| Formula | Theory | Remark | Result |
|---|---|---|---|
| amorphous In71Ga16Mg13 oxide | r2SCAN+rVV10 | a learned potential made the glass; this method failed its lab check; its conductivities tend to be low | κ_AF(100 K) 0.437 W/m·K; κ_AF(150 K) 0.580 W/m·K; κ_AF(200 K) 0.680 W/m·K; κ_AF(250 K) 0.748 W/m·K; κ_AF(400 K) 0.850 W/m·K; κ_AF(500 K) 0.880 W/m·K |
| amorphous Si0.76Na0.24Ox | r2SCAN+rVV10 | a learned potential made the glass; the cells have voids; this method failed its lab check; its conductivities tend to be low | κ_AF(100 K) 0.453 W/m·K; κ_AF(150 K) 0.619 W/m·K; κ_AF(200 K) 0.733 W/m·K; κ_AF(250 K) 0.815 W/m·K; κ_AF(400 K) 0.961 W/m·K; κ_AF(500 K) 1.01 W/m·K |
| amorphous Al0.59Si0.26Zr0.15Ox | r2SCAN+rVV10 | a learned potential made the glass; this method failed its lab check; its conductivities tend to be low | κ_AF(100 K) 0.468 W/m·K; κ_AF(150 K) 0.704 W/m·K; κ_AF(200 K) 0.881 W/m·K; κ_AF(250 K) 1.01 W/m·K; κ_AF(400 K) 1.23 W/m·K; κ_AF(500 K) 1.31 W/m·K |
| amorphous Si63Y37 oxynitride with 32% N | r2SCAN+rVV10 | a learned potential made the glass; this method failed its lab check; its conductivities tend to be low | κ_AF(600 K) 0.962 W/m·K |
| amorphous In62Sn24W14 oxide | r2SCAN+rVV10 | a learned potential made the glass; this method failed its lab check; its conductivities tend to be low | κ_AF(100 K) 0.412 W/m·K; κ_AF(150 K) 0.539 W/m·K; κ_AF(200 K) 0.627 W/m·K; κ_AF(250 K) 0.688 W/m·K; κ_AF(400 K) 0.784 W/m·K; κ_AF(500 K) 0.813 W/m·K |
| amorphous Hf80Ba20 oxide | r2SCAN+rVV10 | a learned potential made the glass; this method failed its lab check; its conductivities tend to be low | κ_AF(600 K) 0.801 W/m·K |
| amorphous hafnium titanium silicon oxide (Ti/(Hf+Ti+Si) = 0.13, Si/(Hf+Ti+Si) = 0.1) | r2SCAN+rVV10 | a learned potential made the glass; this method failed its lab check; its conductivities tend to be low | κ_AF(100 K) 0.381 W/m·K; κ_AF(150 K) 0.530 W/m·K; κ_AF(200 K) 0.645 W/m·K; κ_AF(250 K) 0.730 W/m·K; κ_AF(400 K) 0.870 W/m·K; κ_AF(500 K) 0.915 W/m·K |
| amorphous Zn79Al21 oxide | r2SCAN+rVV10 | a learned potential made the glass; this method failed its lab check; its conductivities tend to be low | κ_AF(100 K) 0.441 W/m·K; κ_AF(150 K) 0.567 W/m·K; κ_AF(200 K) 0.651 W/m·K; κ_AF(250 K) 0.710 W/m·K; κ_AF(400 K) 0.800 W/m·K; κ_AF(500 K) 0.827 W/m·K |
| amorphous Ga0.46Sn0.44Zn0.1Ox | r2SCAN+rVV10 | a learned potential made the glass; this method failed its lab check; its conductivities tend to be low | κ_AF(600 K) 1.00 W/m·K |
| amorphous silicon oxynitride (SiO1.53N0.313) | r2SCAN+rVV10 | a learned potential made the glass; the cells have voids; this method failed its lab check; its conductivities tend to be low | κ_AF(600 K) 1.23 W/m·K |
| amorphous Hf0.82Mg0.1La0.08Ox | r2SCAN+rVV10 | a learned potential made the glass; this method failed its lab check; its conductivities tend to be low | κ_AF(600 K) 0.991 W/m·K |
| amorphous Te0.47Sb0.3Ga0.23 | r2SCAN+rVV10 | a learned potential made the glass; this method failed its lab check; its conductivities tend to be low | κ_AF(100 K) 0.140 W/m·K; κ_AF(150 K) 0.145 W/m·K; κ_AF(200 K) 0.148 W/m·K; κ_AF(250 K) 0.149 W/m·K; κ_AF(400 K) 0.150 W/m·K; κ_AF(500 K) 0.150 W/m·K |
| amorphous indium tin gallium oxide (Sn/(In+Sn+Ga) = 0.45, Ga/(In+Sn+Ga) = 0.07) | r2SCAN+rVV10 | a learned potential made the glass; this method failed its lab check; its conductivities tend to be low | κ_AF(100 K) 0.441 W/m·K; κ_AF(150 K) 0.584 W/m·K; κ_AF(200 K) 0.684 W/m·K; κ_AF(250 K) 0.754 W/m·K; κ_AF(400 K) 0.862 W/m·K; κ_AF(500 K) 0.895 W/m·K |
| amorphous Hf0.78La0.14Si0.08Ox | r2SCAN+rVV10 | a learned potential made the glass; this method failed its lab check; its conductivities tend to be low | κ_AF(100 K) 0.394 W/m·K; κ_AF(150 K) 0.533 W/m·K; κ_AF(200 K) 0.638 W/m·K; κ_AF(250 K) 0.714 W/m·K; κ_AF(400 K) 0.836 W/m·K; κ_AF(500 K) 0.874 W/m·K |
| amorphous TiTeOx (Ti:Te = 42:58) | r2SCAN+rVV10 | a learned potential made the glass; this method failed its lab check; its conductivities tend to be low | κ_AF(100 K) 0.336 W/m·K; κ_AF(150 K) 0.457 W/m·K; κ_AF(200 K) 0.545 W/m·K; κ_AF(250 K) 0.610 W/m·K; κ_AF(400 K) 0.717 W/m·K; κ_AF(500 K) 0.751 W/m·K |
| amorphous SiZrOx (Si:Zr = 75:25) | r2SCAN+rVV10 | a learned potential made the glass; this method failed its lab check; its conductivities tend to be low | κ_AF(100 K) 0.394 W/m·K; κ_AF(150 K) 0.528 W/m·K; κ_AF(200 K) 0.620 W/m·K; κ_AF(250 K) 0.686 W/m·K; κ_AF(400 K) 0.808 W/m·K; κ_AF(500 K) 0.853 W/m·K |
| amorphous Zr0.57Hf0.33Nb0.1Ox | r2SCAN+rVV10 | a learned potential made the glass; this method failed its lab check; its conductivities tend to be low | κ_AF(600 K) 1.07 W/m·K |
| an amorphous solid of 75.0% PbO, 25.0% Ga2O3 by moles | r2SCAN+rVV10 | a learned potential made the glass; this method failed its lab check; its conductivities tend to be low | κ_AF(100 K) 0.220 W/m·K; κ_AF(150 K) 0.273 W/m·K; κ_AF(200 K) 0.310 W/m·K; κ_AF(250 K) 0.335 W/m·K; κ_AF(400 K) 0.373 W/m·K; κ_AF(500 K) 0.384 W/m·K |
| amorphous Ta0.45Te0.55Ox | r2SCAN+rVV10 | a learned potential made the glass; this method failed its lab check; its conductivities tend to be low | κ_AF(100 K) 0.300 W/m·K; κ_AF(150 K) 0.395 W/m·K; κ_AF(200 K) 0.462 W/m·K; κ_AF(250 K) 0.510 W/m·K; κ_AF(400 K) 0.592 W/m·K; κ_AF(500 K) 0.619 W/m·K |
| amorphous Se0.49Ge0.37Te0.14 | r2SCAN+rVV10 | a learned potential made the glass; this method failed its lab check; its conductivities tend to be low | κ_AF(100 K) 0.137 W/m·K; κ_AF(150 K) 0.146 W/m·K; κ_AF(200 K) 0.150 W/m·K; κ_AF(250 K) 0.152 W/m·K; κ_AF(400 K) 0.154 W/m·K; κ_AF(500 K) 0.155 W/m·K |
| amorphous Te0.42Ge0.34Se0.24 | r2SCAN+rVV10 | a learned potential made the glass; this method failed its lab check; its conductivities tend to be low | κ_AF(600 K) 0.136 W/m·K |
| amorphous As40Ge11Te49 | r2SCAN+rVV10 | a learned potential made the glass; this method failed its lab check; its conductivities tend to be low | κ_AF(600 K) 0.133 W/m·K |
| amorphous Al0.82Ti0.13Ta0.05Ox | r2SCAN+rVV10 | a learned potential made the glass; this method failed its lab check; its conductivities tend to be low | κ_AF(600 K) 1.69 W/m·K |
| amorphous Nb0.54Hf0.46Ox | r2SCAN+rVV10 | a learned potential made the glass; this method failed its lab check; its conductivities tend to be low | κ_AF(600 K) 0.886 W/m·K |
| amorphous Zr86Hf14 oxide | r2SCAN+rVV10 | a learned potential made the glass; this method failed its lab check; its conductivities tend to be low | κ_AF(100 K) 0.466 W/m·K; κ_AF(150 K) 0.673 W/m·K; κ_AF(200 K) 0.822 W/m·K; κ_AF(250 K) 0.926 W/m·K; κ_AF(400 K) 1.09 W/m·K; κ_AF(500 K) 1.14 W/m·K |
| amorphous silicon-carbon (55 at.% Si and 45 at.% C, density 2.680 g/cm³) | r2SCAN+rVV10 | a learned potential made the glass; this method failed its lab check; its conductivities tend to be low | κ_AF(600 K) 1.41 W/m·K |
| amorphous silicon aluminum oxynitride (Si0.7Al0.3O0.457N0.928) | r2SCAN+rVV10 | a learned potential made the glass; this method failed its lab check; its conductivities tend to be low | κ_AF(600 K) 1.68 W/m·K |
| amorphous BH (atomic ratio B:H = 68:32, density 1.469 g/cm³) | r2SCAN+rVV10 | a learned potential made the glass; this method failed its lab check; its conductivities tend to be low | κ_AF(100 K) 0.200 W/m·K; κ_AF(150 K) 0.285 W/m·K; κ_AF(200 K) 0.363 W/m·K; κ_AF(250 K) 0.431 W/m·K; κ_AF(400 K) 0.571 W/m·K; κ_AF(500 K) 0.624 W/m·K |
| amorphous Si85H8C7 at 2.114 g/cm³ | r2SCAN+rVV10 | a learned potential made the glass; this method failed its lab check; its conductivities tend to be low | κ_AF(600 K) 0.687 W/m·K |
| amorphous Se0.53Sb0.21In0.2Ge0.06 | r2SCAN+rVV10 | a learned potential made the glass; this method failed its lab check; its conductivities tend to be low | κ_AF(600 K) 0.208 W/m·K |
| an amorphous solid of 63.3% In2O3, 13.0% SnO2, 23.7% ZnO by moles | r2SCAN+rVV10 | a learned potential made the glass; this method failed its lab check; its conductivities tend to be low | κ_AF(100 K) 0.460 W/m·K; κ_AF(150 K) 0.605 W/m·K; κ_AF(200 K) 0.706 W/m·K; κ_AF(250 K) 0.774 W/m·K; κ_AF(400 K) 0.875 W/m·K; κ_AF(500 K) 0.905 W/m·K |
| amorphous Si0.64Al0.27Ti0.09Ox | r2SCAN+rVV10 | a learned potential made the glass; this method failed its lab check; its conductivities tend to be low | κ_AF(100 K) 0.426 W/m·K; κ_AF(150 K) 0.593 W/m·K; κ_AF(200 K) 0.711 W/m·K; κ_AF(250 K) 0.796 W/m·K; κ_AF(400 K) 0.950 W/m·K; κ_AF(500 K) 1.01 W/m·K |